S2 Se2 Sn1 Ta1, free-standing 2D crystal, biaxial in-plane strain ε = -0.8%; PBE; E_vac − EF: 5.3 eV